DFT (PBEsol) predicts that Zn₃Hg₂S₂Te₃ in R3m has a volume per atom of 27 A^3/atom.